Simulation summary

| Crystal | Space group | experimental value | Theory | Remark | Result |
|---|---|---|---|---|---|
| Cs3BO3 | P63/m | - | HSE06 | - | calculated smallest direct gap 1.966 eV |
| CsNa2LaI6 | R3 | - | r2SCAN | without LO-TO splitting | highest zone-center phonon 150 cm⁻¹ |
| HfW2O8 | P-3m1 | - | LDA+SOC | - | calculated band gap 3.47 eV |
| InTe | Immm | InTe (I4/mcm): density = 6.29 g/cm³ (298 K) | r2SCAN | - | density 6.677 g/cm³; mean distance to the nearest neighbour 2.895 Å; lattice constant a 4.462 Å; lattice constant b 4.465 Å; lattice constant c 12.10 Å; mean distance from the Te site to its 3 nearest neighbours 3.075 Å |